{"compound": "AsLa₂SbTe", "space_group": "P4/nmm, tetragonal", "method": "r2SCAN", "magnetic moment per atom [μ_B/atom]": 0.0}
{"compound": "Cu₄Pd₃", "space_group": "R3̄m, rhombohedral", "method": "r2SCAN", "magnetic moment per atom [μ_B/atom]": 0.0}
{"compound": "Fe3PdC", "space_group": "Pm-3m", "method": "r2SCAN", "magnetic moment per atom [μ_B/atom]": 1.8}
{"compound": "B₅Ti₂", "space_group": "R3̄m, rhombohedral", "method": "r2SCAN", "magnetic moment per atom [μ_B/atom]": 0.0}
{"compound": "ClPSr₂", "space_group": "R3̄m, rhombohedral", "method": "r2SCAN", "magnetic moment per atom [μ_B/atom]": 0.0}
{"compound": "Ca₂Pt₂Zn", "space_group": "Immm, orthorhombic", "method": "r2SCAN", "magnetic moment per atom [μ_B/atom]": 0.0}
{"compound": "Cl₆NbW", "space_group": "C2, monoclinic", "method": "r2SCAN+U+rVV10", "magnetic moment per atom [μ_B/atom]": 0.0}
{"compound": "PdSSe", "space_group": "Pca2₁, orthorhombic", "method": "r2SCAN+rVV10", "magnetic moment per atom [μ_B/atom]": 0.0}
{"compound": "brucite-type cobaltous hydroxide", "method": "HSE06", "magnetic moment per atom [μ_B/atom]": 0.0}
{"compound": "BaPtSb", "space_group": "P-6m2", "method": "r2SCAN+rVV10", "magnetic moment per atom [μ_B/atom]": 0.0}
{"compound": "Bi₃TiZr₂", "space_group": "P6₃/mmc, hexagonal", "method": "r2SCAN", "magnetic moment per atom [μ_B/atom]": 0.0}
{"compound": "Sr2Pd2Al", "space_group": "I4/mmm", "method": "r2SCAN", "magnetic moment per atom [μ_B/atom]": 0.0}
{"compound": "As₂MgO₁₀Ti₂", "space_group": "P2₁/c, monoclinic", "method": "r2SCAN", "magnetic moment per atom [μ_B/atom]": 0.0}
{"compound": "BaMgIr2Si", "space_group": "P4/nmm", "method": "PBE", "magnetic moment per atom [μ_B/atom]": 0.0}
{"compound": "B₂MoTi₃", "space_group": "Amm2, orthorhombic", "method": "r2SCAN", "magnetic moment per atom [μ_B/atom]": 0.1}
{"compound": "As₄K₄Ra₂Sn", "space_group": "Cc, monoclinic", "method": "r2SCAN", "magnetic moment per atom [μ_B/atom]": 0.0}
{"compound": "TlRu(SO4)2", "space_group": "C2/m", "method": "r2SCAN", "magnetic moment per atom [μ_B/atom]": 0.0}
{"compound": "NaTh₇", "space_group": "Fm3̄m, cubic", "method": "r2SCAN+rVV10", "magnetic moment per atom [μ_B/atom]": 0.0}
{"compound": "Cr₂Li₃O₅", "space_group": "P1, triclinic", "method": "r2SCAN+U", "remark": "the magnetic order is undecided", "magnetic moment per atom [μ_B/atom]": 0.0}
{"compound": "ilmenite sodium metaantimonate", "method": "PBE", "magnetic moment per atom [μ_B/atom]": 0.0}
{"compound": "Bi₂Ge₂Te₅", "space_group": "P3̄m1, trigonal", "method": "LDA", "magnetic moment per atom [μ_B/atom]": 0.0}
{"compound": "CuGaLa₂O₆", "space_group": "I4/m, tetragonal", "method": "r2SCAN", "magnetic moment per atom [μ_B/atom]": 0.0}
{"compound": "CsFeGeO₄", "space_group": "Cm, monoclinic", "method": "PBE", "magnetic moment per atom [μ_B/atom]": 0.0}
{"compound": "O₆Re₂Sc", "space_group": "P2₁/c, monoclinic", "method": "r2SCAN", "magnetic moment per atom [μ_B/atom]": 0.0}
{"compound": "BiHf₂LiO₆", "space_group": "Pmc2₁, orthorhombic", "method": "r2SCAN", "magnetic moment per atom [μ_B/atom]": 0.0}
{"compound": "protactinium(V) fluoride (PaF₅)", "space_group": "I4/m, tetragonal", "method": "r2SCAN+rVV10", "magnetic moment per atom [μ_B/atom]": 0.0}
{"compound": "F₄HfORb₂", "space_group": "C2/m, monoclinic", "method": "r2SCAN+rVV10", "magnetic moment per atom [μ_B/atom]": 0.0}
{"compound": "barium manganese arsenide (BaMn₂As₂)", "space_group": "P3̄m1, trigonal", "method": "r2SCAN+rVV10", "magnetic moment per atom [μ_B/atom]": 0.0}
{"compound": "BaCu₂Te₄Th", "space_group": "C2/m, monoclinic", "method": "PBEsol", "magnetic moment per atom [μ_B/atom]": 0.0}
{"compound": "Ag₃PS₃", "space_group": "R3, rhombohedral", "method": "r2SCANh", "magnetic moment per atom [μ_B/atom]": 0.0}
{"compound": "BiNi₉", "space_group": "P3̄, trigonal", "method": "r2SCAN", "remark": "the magnetic order is undecided", "magnetic moment per atom [μ_B/atom]": 0.6}
{"compound": "Ca₂ClCuO₂", "space_group": "R3̄m, rhombohedral", "method": "r2SCAN", "magnetic moment per atom [μ_B/atom]": 0.0}